{"formula": "O vacancy with 2 H atoms added near the interface between amorphous Al2O3 and β-Ga2O3(-201)", "case": "β-Ga2O3, 3.3 Å from interface 1", "xc": "hybrid DFT (HSE06)", "remark": "one site in one model; the passivant doesn't stay bonded at the defect; not checked against measurements", "binding energy (positive if bound) relative to 2 separate atoms of interstitial H 4.3 Å into the β-Ga2O3 (Fermi level at the VBM of β-Ga2O3) [eV]": -1.20}